DFT results

Task: estimate the harmonic transition-state theory on RPBE//rev-vdW-DF2 result for the reaction Sc(Me-amd)Cp2* → Sc(Me-amd)(Cp)* + (Cp)* on Al/Sc-terminated Al3Sc(111) precovered with 2.5 CH3CH(CH2)CH3 per nm² (2.03 nm² cell, Me-amd: N,N'-dimethylacetamidinate) (remark: the barrier may be far too high, as the path may not begin at the reactant's lowest pose; the barrier may be far too high, as the top wasn't joined to the reactant; any barrier to entering the layer is left out; no saddle, as the path falls straight to the products; may be too fast, as any rise to the separated fragments isn't counted).
Answer: log10 of the reaction probability per collision from the gas (300 °C, if the layer doesn't block it) -30.1

Task: estimate the harmonic transition-state theory on optB88-vdW//rev-vdW-DF2 result for the elementary step Mo((CH3)3CN)2(N(CH3)2)2(ads) → Mo((CH3)3CN)2(N(CH3)2)(ads) + N(CH3)2(ads) on CO-precovered Mo(110) (4.6 CO nm⁻²) (lateral cell area: 1.75 nm²) (remark: the same calculation in rev-vdW-DF2 missed its lab check on clean surfaces' barriers; any barrier to entering the layer is left out; may be too fast, as any rise to the separated fragments isn't counted).
Answer: log10 of the reaction probability per collision from the gas (300 °C, if the layer doesn't block it) 0.0

Task: estimate the harmonic transition-state theory on r2SCAN+rVV10//rev-vdW-DF2 result for the splitting of adsorbed CO into adsorbed carbon and oxygen atoms on the rhodium (211) surface already carrying 5.6 carbon atoms per square nanometer (lateral cell area: 1.07 nm²) (remark: the same calculation in rev-vdW-DF2 missed its lab check on clean surfaces' barriers; the layer has a lower arrangement that the search missed; the layer rearranges into a lower form than its reference; the slab's lower magnetic state isn't used).
Answer: log10 of the reaction probability per collision from the gas (300 °C, if the layer doesn't block it) -7.5

Q: What does harmonic transition-state theory on r2SCAN+rVV10//rev-vdW-DF2 give for the reaction IrCp(CO)2* → IrCp(CO)* + CO* on Ir(211) precovered with 5.5 H per nm² (lateral cell area: 1.82 nm²) (remark: the same calculation in rev-vdW-DF2 missed its lab check on clean surfaces' barriers; may be too fast, as any rise to the separated fragments isn't counted)?
A: The log10 of the reaction probability per collision from the gas (300 °C, if the layer doesn't block it) is 0.0.

Task: estimate the harmonic transition-state theory on RPBE//rev-vdW-DF2 result for the reaction Ti(N(CH3)2)3(Cp)* → Ti(N(CH3)2)3* + (Cp)* on Si-terminated C54-TiSi2(111) precovered with 2.8 (Cp) per nm² (lateral cell area: 1.82 nm²) (remark: may be too fast, as any rise to the separated fragments isn't counted).
Answer: log10 of the reaction probability per collision from the gas (300 °C, if the layer doesn't block it) -47.5

Task: estimate the harmonic transition-state theory on rev-vdW-DF2 result for the reaction Ru(dmbd)(CO)3* → Ru(dmbd)(CO)2* + CO* on Ru(10-15) precovered with 1.2 dmbd per nm² (1.69 nm² cell, dmbd: 2,3-dimethylbutadiene) (remark: this method missed its lab check on clean surfaces' barriers; only an estimate, as no saddle converged; may be too fast, as any rise to the separated fragments isn't counted).
Answer: log10 of the reaction probability per collision from the gas (300 °C, if the layer doesn't block it) 0.0

Task: estimate the harmonic transition-state theory on RPBE//rev-vdW-DF2 result for the splitting of Ru(CO)5* into Ru(CO)4* and CO* on the aluminum-terminated (100) face of RuAl already carrying 16.1 adsorbed hydrogen atoms per square nanometer (lateral cell area: 1.61 nm²) (remark: any barrier to entering the layer is left out; may be too fast, as any rise to the separated fragments isn't counted).
Answer: log10 of the reaction probability per collision from the gas (300 °C, if the layer doesn't block it) -2.8

Task: estimate the harmonic transition-state theory on optB88-vdW//rev-vdW-DF2 result for the reaction TiI4* → TiI3* + I* on Al-terminated γ-TiAl(110) precovered with 3.7 CH3CH(CH2)CH3 per nm² (lateral cell area: 1.37 nm²) (remark: the same calculation in rev-vdW-DF2 missed its lab check on clean surfaces' barriers; the surface itself rearranges; the layer rearranges into a higher form than its reference, and a lower one may exist; may include a further rebuilding of the surface; may be too fast, as any rise to the separated fragments isn't counted; DFT didn't follow the whole path).
Answer: log10 of the reaction probability per collision from the gas (300 °C, if the layer doesn't block it) -11.2

Q: What does harmonic transition-state theory on RPBE//rev-vdW-DF2 give for the reaction SiH2I2* → SiH2I* + I* on Si-terminated IrSi(011) (axes b < a < c) precovered with 4.4 PF3 per nm² (lateral cell area: 1.57 nm²)?
A: The log10 of the reaction probability per collision from the gas (300 °C, if the layer doesn't block it) is -30.3.

Task: estimate the harmonic transition-state theory on optB88-vdW//rev-vdW-DF2 result for the reaction Ni(CH2CHCH2)(Cp)* → Ni(Cp)* + CH2CHCH2* on Si-terminated NiSi2(111) precovered with 5.2 CH2CHCH2 per nm² (lateral cell area: 1.15 nm²) (remark: the same calculation in rev-vdW-DF2 missed its lab check on clean surfaces' barriers; the barrier may be too high, as the path starts above the reactants' lowest state; counts from the reactant's rearranged layer; the top may be too high, as its layer is in a higher form than the reactant's; the search may have missed a lower arrangement of the layer; the path may rise further; a lower path may have been missed; only an estimate, as no saddle converged; may be too fast, as any rise to the separated fragments isn't counted).
Answer: log10 of the reaction probability per collision from the gas (300 °C, if the layer doesn't block it) -33.1

Q: What does harmonic transition-state theory on r2SCAN+rVV10//rev-vdW-DF2 give for the dissociation of CO2* into CO* and O* on the Si-terminated (112) surface of tetragonal MoSi2 precovered with 7.3 O atoms/nm² (lateral cell area: 1.24 nm²) (remark: the same calculation in rev-vdW-DF2 missed its lab check on clean surfaces' barriers; the layer has a lower arrangement that the search missed; the surface itself rearranges; counts from the reactant's rearranged layer; the top may be too high, as its layer is in a higher form than the reactant's; may include a further rebuilding of the surface; any barrier to entering the layer is left out; only an estimate, as no saddle converged)?
A: The log10 of the reaction probability per collision from the gas (300 °C, if the layer doesn't block it) is -4.4.

Task: estimate the harmonic transition-state theory on RPBE//rev-vdW-DF2 result for the reaction Ni(acac)2* → Ni(CH3C(O)CC(CH3)O)(acac)* + H* on Al/Ni-terminated NiAl(110) precovered with 3.0 C2H5 per nm² (1.64 nm² cell, acac: acetylacetonate) (remark: any barrier to entering the layer is left out; may be too fast, as any rise to the separated fragments isn't counted).
Answer: log10 of the reaction probability per collision from the gas (300 °C, if the layer doesn't block it) -31.1

Task: estimate the harmonic transition-state theory on optB88-vdW//rev-vdW-DF2 result for the reaction AlCl3* → AlCl2* + Cl* on Al-terminated θ-CuAl2(001) precovered with 2.2 dmap per nm² (1.83 nm² cell, dmap: 1-dimethylamino-2-propoxide) (remark: the same calculation in rev-vdW-DF2 missed its lab check on clean surfaces' barriers; the layer rearranges into a higher form than its reference, and a lower one may exist; may be too fast, as any rise to the separated fragments isn't counted).
Answer: log10 of the reaction probability per collision from the gas (300 °C, if the layer doesn't block it) 0.0